DFT results

Task: estimate the HSE result for rubidium bromide (space group R3m).
Answer: incompressibility 12 GPa
In experiments on RbBr (rocksalt, Fm-3m), the bulk modulus is 13 GPa (293 K).

Task: estimate the HSE result for HfGa<sub>3</sub> (space group Fmmm).
Answer: calculated band gap E<sub>g</sub> 0.00 eV

Q: What does r²SCAN give for LuCuO<sub>2</sub> (space group R-3m)?
A: The V/N is 14.5 A^3/atom.

Task: estimate the LDA result for the (1 1 0) Nb<sub>3</sub>V surface (space group Fm-3m) (9.1-Å-thick slab).
Answer: calculated band gap E<sub>g</sub> 0.00 eV

Task: estimate the GGA-PBEsol result for a neutral Au vacancy (site 1 of 2) in Pd12Au3Bi (space group P4/mmm) (32-atom cell, from the pure elements).
Answer: defect formation energy 1.84 eV

Task: estimate the LDA result for NbCrTe5 (space group P21/m).
Answer: density of electronic states g(E) within roughly 0.4 eV on either side of the Fermi level 0.397 states/eV per atom, spin polarization around the Fermi energy 25.79 % and max. atomic spin moment m<sub>s</sub> 2.813 μB

Task: estimate the OFR2 result for a neutral C interstitial defect in Ta<sub>8</sub>Mo (space group I4/mmm) (27-atom host supercell) (remark: doubtful).
Answer: density of electronic states g(E) within roughly 0.4 eV on either side of the Fermi level 1.059 states/eV per atom

Task: estimate the HSEsol result for RuSbP (space group Pmn2<sub>1</sub>).
Answer: calculated band gap E<sub>g</sub> 0.61 eV

Q: What does r²SCAN give for the (0 1 0) CsNa<sub>2</sub>H<sub>2</sub>F surface (space group Immm) (4.6-Å-thick slab)?
A: The surface energy σ is 0.23 J/m².

Q: What does LDA give for the (0 1 0) InSbTe<sub>4</sub> surface (space group C2/m) (6.5-Å-thick slab)?
A: The CBM depth below vacuum is 4.86 eV.

Task: estimate the r²SCAN result for In on the Ge site in ThFe<sub>2</sub>Ge<sub>2</sub> (space group I4/mmm) (1 out of 10).
Answer: substitutional energy 1.93 eV

Q: What does HSE give for BaMo<sub>2</sub>F<sub>8</sub> (space group Immm) (remark: not the ground state)?
A: The net magnetization is 0.55 μB/atom.

Q: What does rev-vdW-DF2 give for WTlOBr<sub>4</sub> (space group C2/m) (remark: doubtful: it relaxed to a cell whose proportions differ from the given one's by over 8%)?
A: The density of electronic states g(E) within roughly 0.4 eV on either side of the Fermi level is 0.586 states/eV per atom.

Q: What does rev-vdW-DF2 give for neutral antisite Y on the Ir sublattice in Mg<sub>3</sub>Y<sub>4</sub>Ir (space group P4/mmm) (32-site supercell, all Δμ = 0 relative to the elemental phases) (remark: doubtful: it includes the strain energy of another functional's geometry)?
A: The defect formation energy is 2.60 eV.

Task: estimate the rVV10 result for InSbS<sub>3</sub> (space group C2/m) (remark: without LO-TO splitting).
Answer: highest-frequency Γ mode without LO–TO splitting 296 cm⁻¹

Q: What does HSE give for the (010) surface of CsTlTeSe2 (space group C2/m) (5.4 Å film)?
A: The IP is 4.36 eV.